DFT results

Crystal, Symmetry, experiment, Theory, Remark, Heat of formation [eV/atom]
Mg-In-Ga compound Mg9InGa2, #123, -, PET-MAD-S 1.6 (machine-learned potential), -, -0.1
Sr6N2OF3, #12, -, r2SCAN, doubtful: it includes the strain energy of another functional's geometry, -2.3
ZrMo2O8, Pmn21, -, TM, doubtful: it includes the strain energy of another functional's geometry, -2.3
yttrium cobalt germanide (YCoGe2), #63, -, r2SCAN, -, -0.6
RbK2Br3, P1, -, PBEsol, -, -1.8
Mg-Zr-Ni compound MgZrNi, #189, -, SevenNet-0 (machine-learned potential), -, -0.2
Ba2NiO4, I4/mmm, -, r2SCAN, -, -2.1
Ca2SiSe4, #65, -, mBEEF, -, -1.3
Zr2N2O, I4/mmm, -, SevenNet-l3i5+D3(BJ) (machine-learned potential), -, -2.1
lead oxide (Pb3O4), #135, formation enthalpy = -718.4 kJ/mol (298.15 K), LDA, doubtful: it includes the strain energy of another functional's geometry, -1.2
Pt2PdTeSe5, Cm, -, rVV10, -, -0.3
Zr2MoGe6, C222, -, PET-OMAD-S (machine-learned potential), -, -0.5
Sc-Zr compound Sc4Zr, #87, -, PET-OMAD-S (machine-learned potential), -, 0.0
Hf-Ti-Bi compound HfTiBi, #62, -, PET-OMAD-S (machine-learned potential), -, -0.2
Mg-Ir-Pd compound Mg5IrPd4, #123, -, PET-OMAD-S (machine-learned potential), -, -0.6
CuAgB2F10, #75, -, SevenNet-l3i5 (machine-learned potential), -, -2.2
Ba-Cu-Ga compound BaCuGa3, #107, -, PBEsol, -, -0.4
InGa4PAs4, Imm2, -, MACE-MPA-0 (machine-learned potential), -, -0.3
Sc3SiSe2, #71, -, HSE06, doubtful: it includes the strain energy of another functional's geometry, -1.5
Sc3Pt2Ag3, P-62m, -, MACE-MPA-0 (machine-learned potential), -, -0.7
Sr4LiHgPd8Sb6, I-42m, -, r2SCAN, -, -0.8
barium strontium silicide (BaSrSi3), #38, -, r2SCAN, -, -0.4
TiMo, Pmmn, -, r2SCAN, -, -0.1
ordered Cu2CdSiTe3.5Se0.5, #1, -, PBEsol, -, -0.1